DFT results

Al₃B₃N₃SbP₂ in No. 157, (0001) in-plane biaxial strain of -0.75% by evGW0@PBEsol → onset of strong absorption (10 per μm) 3.353 eV, reflectance at 589 nm 23.83 %, refractive index at 589 nm 2.906, extinction coefficient at 589 nm 0.070, refractive index at 193 nm 2.506, extinction coefficient at 193 nm 1.715
BaBF5 in Pmn21 by DFT-r2SCAN → onset of strong absorption (10 per μm) 9.421 eV, reflectance at 589 nm 3.639 %, refractive index at 589 nm 1.472, extinction coefficient at 589 nm 0.000, refractive index at 193 nm 1.559, extinction coefficient at 193 nm 0.000
In2CS in I-42d, +1.5% uniaxial strain along [110] by DFT-HSE06 → onset of strong absorption (10 per μm) 3.063 eV, reflectance at 589 nm 21.74 %, refractive index at 589 nm 2.736, extinction coefficient at 589 nm 0.164, refractive index at 193 nm 2.214, extinction coefficient at 193 nm 2.107
CaBaNH in No. 186 by DFT-r2SCAN → onset of strong absorption (10 per μm) 2.394 eV, reflectance at 589 nm 24.43 %, refractive index at 589 nm 2.954, extinction coefficient at 589 nm 0.042, refractive index at 193 nm 1.548, extinction coefficient at 193 nm 1.248
cadmium magnesium oxide CdMg₃O₄ in No. 25 by DFT-r2SCAN → onset of strong absorption (10 per μm) 3.494 eV, reflectance at 589 nm 9.724 %, refractive index at 589 nm 1.906, extinction coefficient at 589 nm 0.000, refractive index at 193 nm 1.904, extinction coefficient at 193 nm 0.373
Ba2TiGeO6 in P4/mmm, on the lattice of Ba2ZrGeO6 by evGW0@PBEsol → onset of strong absorption (10 per μm) 4.380 eV, reflectance at 589 nm 14.52 %, refractive index at 589 nm 2.231, extinction coefficient at 589 nm 0.000, refractive index at 193 nm 1.789, extinction coefficient at 193 nm 0.901
2H-CuYO₂ by DFT-PBEsol → onset of strong absorption (10 per μm) 2.854 eV, reflectance at 589 nm 18.82 %, refractive index at 589 nm 2.532, extinction coefficient at 589 nm 0.000, refractive index at 193 nm 1.822
magnesium mercury zinc sulfide Mg₂HgZnS₄ in No. 8, (010) in-plane biaxial strain of +3% by TASK → onset of strong absorption (10 per μm) 3.251 eV, reflectance at 589 nm 14.90 %, refractive index at 589 nm 2.257, extinction coefficient at 589 nm 0.001, refractive index at 193 nm 2.430, extinction coefficient at 193 nm 0.562
GaAlSTeSe in P1, -1.5% biaxial strain in the (100) plane by DFT-HSE06 → onset of strong absorption (10 per μm) 3.374 eV, reflectance at 589 nm 21.11 %, refractive index at 589 nm 2.700, extinction coefficient at 589 nm 0.000, refractive index at 193 nm 2.492, extinction coefficient at 193 nm 2.260
Sr₂ZnPBi in No. 36, pressurized to 4 GPa by EV93 → onset of strong absorption (10 per μm) 1.693 eV, reflectance at 589 nm 39.26 %, refractive index at 589 nm 4.156, extinction coefficient at 589 nm 0.884, refractive index at 193 nm 1.265, extinction coefficient at 193 nm 1.898
barium magnesium molybdenum oxide Ba₂MgMoO₆ in No. 225 by DFT-HSE06 → onset of strong absorption (10 per μm) 4.086 eV, reflectance at 589 nm 14.99 %, refractive index at 589 nm 2.264, extinction coefficient at 589 nm 0.000, refractive index at 193 nm 1.438, extinction coefficient at 193 nm 0.480
Mg₃BN₃ in No. 123, (001) in-plane biaxial strain of +2% by HSE12s → onset of strong absorption (10 per μm) 4.688 eV, reflectance at 589 nm 11.91 %, refractive index at 589 nm 2.053, extinction coefficient at 589 nm 0.030, refractive index at 193 nm 2.291, extinction coefficient at 193 nm 0.459
tin phosphide Sn₃P₄ in No. 215, (111) biaxial strain, ε∥ = +1.6%, ε⊥ = 0 by DFT-PBEsol → onset of strong absorption (10 per μm) 1.435 eV, reflectance at 589 nm 47.27 %, refractive index at 589 nm 4.620, extinction coefficient at 589 nm 1.862, refractive index at 193 nm 0.948, extinction coefficient at 193 nm 2.392
cubic GeTe by DFT-r2SCAN → onset of strong absorption (10 per μm) 0.521 eV, reflectance at 589 nm 77.84 %, refractive index at 589 nm 3.108, extinction coefficient at 589 nm 6.263, refractive index at 193 nm 1.870, extinction coefficient at 193 nm 1.430; vs experiment: GeTe (R3m): refractive index 6 (polycrystal, 298 K, zero-frequency limit, electronic part only)
CdCu₂SiS₂Te₂ in No. 5 by DFT-PBEsol → onset of strong absorption (10 per μm) 1.817 eV, reflectance at 589 nm 35.52 %, refractive index at 589 nm 3.748, extinction coefficient at 589 nm 0.841, refractive index at 193 nm 1.773, extinction coefficient at 193 nm 2.083
copper aluminum indium selenide CuAl₃In₂Se₈ in No. 81 by evGW0@r²SCAN (remark: doubtful: the result may have an error that comes from the set-up or the analysis) → onset of strong absorption (10 per μm) 3.232 eV